ThIrSi3 (I4mm), neutral H interstitial, 25-atom cell, from the pure elements | DFT (r2SCAN) | formation energy: 0.96 eV
HgZn5Se3Te3 (P3m1), S_{Se} center (site 2 of 3), 1 in 12 | hybrid DFT (HSE06) | theoretical widest gap near the Fermi level: 1.152 eV | theoretical gap between filled and empty levels: 1.152 eV
TaRu3 (P63/mmc), V_{Ta}× center, 24-atom cell, Ru-rich | rVV10 | formation energy: 2.89 eV
Na2ZnGe2Se6 (Fmmm), P_{Se} center (2-fold site), 1 in 24 | MACE-MPA-0 (machine-learned potential) | substitution energy: 1.19 eV
Ca2MgAu (P4/mmm), (110) surface plane, 7.6 Å film | DFT (r2SCAN) | work function: 2.78 eV
NbSn2S6 (R-3), Sn_{i}× center, 36-atom cell, from the pure elements | vdW-DF (remark: doubtful: it includes the strain energy of another functional's geometry) | formation energy: 0.34 eV
tungstia (Pm-3m), Re_{W} center, 1 in 8 | DFT-LDA (remark: doubtful) | net spin moment of the cell: 0.333 μB | largest spin moment on one atom: 0.042 μB
PdIn2 (Fm-3m) | MACE-MPA-0 (machine-learned potential) | shear modulus (Hill average): 22.66 GPa | Young's modulus (Hill average): 61.09 GPa | elastic constant C11: 88.86 GPa | elastic constant C12: 56.00 GPa | elastic constant C44: 28.10 GPa | Poisson's ratio (Hill average): 0.348
AgGeSiP3 (Cm) | PBEsol+D3(BJ) | density of states within about 0.2 eV of the Fermi level: 0.095 states/eV per atom
rocksalt zirconium(III) nitride (Fm-3m), In_{Zr} center, 1 in 16 | DFT (r2SCAN) | density of states within about 0.4 eV of the Fermi level: 0.295 states/eV per atom
Al4In2PSb5 (Aem2) | hybrid DFT (HSE06) | theoretical band gap: 1.33 eV
SiWO5 (C2/c), Ge_{Si} center, 1 in 4 | hybrid DFT (HSE06) | theoretical widest gap near the Fermi level: 3.888 eV | theoretical gap between filled and empty levels: 3.888 eV
Cs2NaTiF6 (Fm-3m), (110) surface, 6.2 Å film | DFT (PBEsol) | ionization potential: 1.89 eV
Co4Cu, (110) film, about 12 Å thick ({210} on the underlying cubic axes) | DFT (PBEsol) | net magnetic moment: 1.36 μB per atom
Ta5Cu (C2/m) | r2SCAN+SOC | theoretical band gap: 0.00 eV
C11b Cr2Al (I4/mmm) | DFT (PBEsol) | density of states within about 0.4 eV of the Fermi level: 0.771 states/eV per atom
SrPt4Ga2 (P42/mnm), (001) surface plane, 4.0 Å film | r2SCAN+SOC | density of states within about 0.2 eV of the Fermi level: 0.546 states/eV per atom
BaZn2Ge2O7 (Cmcm) | DFT (PBEsol) | theoretical band gap: 2.77 eV
SrBeSbH (P3m1) | DFT-LDA | theoretical widest gap near the Fermi level: 1.407 eV | theoretical gap between filled and empty levels: 1.407 eV
SbBO3, sheet | hybrid DFT (HSE06) | theoretical widest gap near the Fermi level: 5.047 eV | theoretical gap between filled and empty levels: 5.047 eV
Ti3Pd4In2 (P-3m1), (10-10) surface plane, 7.7 Å film | DFT-LDA | work function: 4.54 eV
Heusler ZrCo2Al, (110) surface plane, 6.4 Å film | HSE12s (remark: doubtful: it includes the strain energy of another functional's geometry) | surface energy: 2.04 J/m²
La3Pt3Ge (P-1), Zn substituting for Ge, 1 in 4 | hybrid DFT (HSE06) | substitution energy: 0.47 eV
HfMoAs (P-62m), (10-10) surface plane, 18.3 Å film | r2SCAN+SOC | density of states within about 0.2 eV of the Fermi level: 0.480 states/eV per atom
K3NaFe2O8 (P-3m1) | DFT (PBEsol) | theoretical widest gap near the Fermi level: 0.848 eV | theoretical gap between filled and empty levels: 0.848 eV
Ti2Nb2In, (010) film, about 11 Å thick (on the ordered crystal's own axes) | DFT (PBEsol) | work function: 4.24 eV
ZrAuZn2, (110) film, about 9 Å thick, with Cd for the outermost Zn | hybrid DFT (HSE06) | theoretical band gap: 0.00 eV
Be2SnGeP4 (I-4), (100) surface plane, 7.9 Å film | vdW-DF2 (remark: doubtful: it includes the strain energy of another functional's geometry) | surface energy: 0.89 J/m²
MgTiCu4In2 (P4/mmm), neutral Cu vacancy, 32-atom cell | DFT (r2SCAN) | largest shift of a host atom: 0.098 Å
hexagonal UPt3, (0001) surface plane, 5.0 Å film | mBEEF | work function: 4.70 eV
Ca4La (R-3m), V_{Ca}× center (next to 9 Ca and 3 La), 35-atom cell | hybrid DFT (HSE06) | density of states within about 0.4 eV of the Fermi level: 1.052 states/eV per atom
Ti8Mn2Co3Rh3 (I4/mmm) | MS0 | density of states within about 0.4 eV of the Fermi level: 0.524 states/eV per atom | spin polarisation near the Fermi level: 34.79 % | largest spin moment on one atom: 1.506 μB